First-principles data

[r²SCAN] tetragonal Ba₂NiPt₄Sb₃ (P-4m2): mean Bader basin volume (Ba) = 24.7 Å³, mean Bader basin volume (Ni) = 15.1 Å³, mean Bader basin volume (Pt) = 25.0 Å³, mean Bader basin volume (Sb) = 22.2 Å³
[r2SCAN+U] CrTi(PO4)3 (P1): mean Bader basin volume (Cr) = 6.4 Å³, mean Bader basin volume (Ti) = 6.6 Å³, mean Bader basin volume (P) = 2.8 Å³, mean Bader basin volume (O) = 15.6 Å³
[r²SCAN] MgRuNbO6 (P42nm): mean Bader basin volume (Mg) = 4.6 Å³, mean Bader basin volume (Ru) = 9.7 Å³, mean Bader basin volume (Nb) = 9.0 Å³, mean Bader basin volume (O) = 12.7 Å³
[r2SCAN+U] NaFeP₂O₇-II: mean Bader basin volume (Na) = 9.0 Å³, mean Bader basin volume (Fe) = 7.5 Å³, mean Bader basin volume (P) = 2.8 Å³, mean Bader basin volume (O) = 15.3 Å³
[r2SCAN+rVV10] trigonal RbAgTcCl₆ (P-31c): mean Bader basin volume (Rb) = 28.8 Å³, mean Bader basin volume (Ag) = 19.9 Å³, mean Bader basin volume (Tc) = 12.4 Å³, mean Bader basin volume (Cl) = 31.6 Å³
[r²SCAN] tetragonal Ni₂Pt₆Zn (P4₂/mnm): mean Bader basin volume (Ni) = 10.1 Å³, mean Bader basin volume (Pt) = 16.2 Å³, mean Bader basin volume (Zn) = 9.5 Å³
[r2SCAN+rVV10] AgSbS (Pnma): mean Bader basin volume (Ag) = 23.2 Å³, mean Bader basin volume (Sb) = 30.4 Å³, mean Bader basin volume (S) = 26.1 Å³
[r2SCAN+rVV10] monoclinic Ga₂AtBr (C2/m): mean Bader basin volume (Ga) = 21.8 Å³, mean Bader basin volume (At) = 54.0 Å³, mean Bader basin volume (Br) = 40.1 Å³
[r²SCAN] RhPd4Cu5 (P4/mmm): mean Bader basin volume (Rh) = 15.2 Å³, mean Bader basin volume (Pd) = 15.6 Å³, mean Bader basin volume (Cu) = 10.8 Å³
[r2SCAN+U] monoclinic CaNiSi₄O₁₀ (P2): mean Bader basin volume (Ca) = 12.0 Å³, mean Bader basin volume (Ni) = 13.2 Å³, mean Bader basin volume (Si) = 2.7 Å³, mean Bader basin volume (O) = 16.7 Å³
[r²SCAN] cubic V₃Mn (Pm-3n): mean Bader basin volume (V) = 12.0 Å³, mean Bader basin volume (Mn) = 16.1 Å³
[r²SCAN] Ca2Ni3 (Cmce): mean Bader basin volume (Ca) = 14.1 Å³, mean Bader basin volume (Ni) = 20.2 Å³